Calculated properties

Task: estimate the r2SCAN+rVV10 result for ordered K0.5Na0.5ScCl4 [P2/m].
Answer: electron effective mass me* along the b direction 0.85 m_e

Q: What does r2SCAN+rVV10 give for C5H11Cl3GaN [P-1]?
A: The me* at 25° from a is 0.94 m_e, the effective mass of electrons at an angle of 12° to [1−1−1] is 1.2 m_e and the effective mass of electrons at an angle of 7° to [11−1] is 1.7 m_e.

Task: estimate the r2SCAN+U result for Mo2O2(PO4)(P2O7) [P21/c].
Answer: effective electron mass in the c direction 2.3 m_e

Q: What does r2SCAN+rVV10 give for NbF5 [C2/m]?
A: The me* at 20° from a is 3.7 m_e and the electron effective mass me* along the b direction is 4.2 m_e.

Task: estimate the r2SCAN+rVV10 result for C15H15F3O [P21].
Answer: electron effective mass me* along the b direction 1.0 m_e

Task: estimate the r2SCAN result for KSnH3 [P21/m].
Answer: effective mass of electrons at an angle of 8° to [101] 0.67 m_e, electron effective mass me* along the b direction 0.71 m_e and effective mass of electrons at an angle of 14° to [10−1] 0.87 m_e

Q: What does r2SCAN give for Si [P21/m]?
A: The electron effective mass me* along the b direction is 0.12 m_e, the electron mass 12° off the c-axis is 0.72 m_e and the conduction-band effective mass 12° off the bc-plane normal is 4.6 m_e.
When Si (phase not stated) is measured, the electron mass is 0.19 m_e (lowest value of the anisotropic mass).

Task: estimate the r2SCAN+rVV10 result for Tl2HfBr2Cl4 [C2/m].
Answer: conduction-band effective mass along the bc-plane normal 1.2 m_e, electron effective mass me* along the b direction 2.8 m_e and effective electron mass in the c direction 3.0 m_e

Q: What does r2SCAN+rVV10 give for FrIBr2 [R-3m]?
A: The me* (∥ ab) is 3.5 m_e and the effective electron mass in the c direction is 0.31 m_e.

Task: estimate the r2SCAN+U+rVV10 result for ordered VBr1.5Cl0.5 [C2/m].
Answer: electron effective mass me* along the b direction 1.4 m_e and effective electron mass in the c direction 2.6 m_e

Q: What does r2SCAN+U give for Ba2MgMo4O10(SeO3)4 [P1]?
A: The effective electron mass in the c direction is 8.7 m_e.

Task: estimate the r2SCAN+rVV10 result for Ag2NpI8 [C2/m].
Answer: me* at 4° from a 8.8 m_e and electron effective mass me* along the b direction 9.5 m_e

Task: estimate the r2SCAN+U result for MgV5O10 [P1].
Answer: effective mass of electrons at an angle of 10° to [1−10] 2.1 m_e, electron mass 17° off the c-axis 4.6 m_e and effective mass of electrons at an angle of 21° to [110] 42 m_e

Task: estimate the r2SCAN+rVV10 result for C6H12FeN8O8 [P-1].
Answer: electron effective mass me* along the b direction 0.69 m_e and electron effective mass in a direction tilted 6 degrees from the perpendicular to the ab plane 5.8 m_e

Task: estimate the r2SCAN+rVV10 result for C14H15FN4O4 [P-1].
Answer: electron mass parallel to the a-axis 3.6 m_e

Q: What does r2SCAN give for NpTa3O10 [Fddd]?
A: The electron mass parallel to the a-axis is 29 m_e.

Task: estimate the r2SCAN result for Li3NdSe3 [R-3].
Answer: me* (∥ ab) 0.83 m_e and effective electron mass in the c direction 3.4 m_e

Q: What does r2SCAN+U give for buetschliite-type K2Mn(SeO3)2?
A: The me* (∥ ab) is 2.0 m_e and the effective electron mass in the c direction is 19 m_e.

Q: What does r2SCAN give for Sm3(BO3)S3 [P-1]?
A: The effective electron mass along a direction 11° from [010] is 0.40 m_e, the conduction-band effective mass 11° off the bc-plane normal is 0.44 m_e and the effective electron mass in the c direction is 14 m_e.

Q: What does r2SCAN+rVV10 give for NaLiPuCl6 [P-31c]?
A: The me* (∥ ab) is 31 m_e.

Task: estimate the r2SCAN result for SrNiN3 [C2/m].
Answer: electron effective mass in a direction tilted 6 degrees from the perpendicular to the ab plane 3.3 m_e, electron effective mass me* along the b direction 3.5 m_e and me* at 6° from a 9.8 m_e

Task: estimate the r2SCAN result for CaMg2Ti2O7 [Imm2].
Answer: electron mass parallel to the a-axis 0.89 m_e, effective electron mass in the c direction 8.5 m_e and electron effective mass me* along the b direction 12 m_e

Q: What does r2SCAN+rVV10 give for CuCd3Cl8 [C2/m]?
A: The effective electron mass in the c direction is 5.4 m_e, the electron effective mass me* along the b direction is 5.6 m_e and the conduction-band effective mass along the bc-plane normal is 20 m_e.

Q: What does r2SCAN+rVV10 give for C5H3Cl2HgI2N [C2/c]?
A: The electron effective mass me* along the b direction is 0.74 m_e, the me* at 8° from a is 2.9 m_e and the electron effective mass in a direction tilted 8 degrees from the perpendicular to the ab plane is 35 m_e.

Q: What does r2SCAN+rVV10 give for C10H12IN3O [P-1]?
A: The effective electron mass along a direction 5° from [010] is 6.2 m_e, the me* at 7° from a is 12 m_e and the electron effective mass in a direction tilted 5 degrees from the perpendicular to the ab plane is 22 m_e.

Q: What does r2SCAN+rVV10 give for C22H18O8Zn [C2]?
A: The electron effective mass me* along the b direction is 1.5 m_e and the effective mass of electrons at an angle of 21° to [10−1] is 18 m_e.

Q: What does r2SCAN give for Mg2PaPuO8 [Cmmm]?
A: The effective electron mass in the c direction is 4.6 m_e, the electron effective mass me* along the b direction is 30 m_e and the electron mass parallel to the a-axis is 31 m_e.

Q: What does r2SCAN give for ZnBeSe2 [P3m1]?
A: The me* (∥ ab) is 0.22 m_e and the effective electron mass in the c direction is 0.18 m_e.

Q: What does r2SCAN+rVV10 give for ZrOTe [P4/nmm]?
A: The me* (∥ ab) is 0.98 m_e and the effective electron mass in the c direction is 1.9 m_e.

Q: What does r2SCAN+rVV10 give for Ac4SeS5 [Immm]?
A: The electron mass parallel to the a-axis is 0.31 m_e, the electron effective mass me* along the b direction is 0.34 m_e and the effective electron mass in the c direction is 47 m_e.

Q: What does r2SCAN+rVV10 give for Ba2ZrSe2S2 [I4/mmm]?
A: The me* (∥ ab) is 0.20 m_e.

Q: What does r2SCAN+rVV10 give for Ag2MgSnTe4 [I-4]?
A: The me* (∥ ab) is 0.16 m_e and the effective electron mass in the c direction is 0.16 m_e.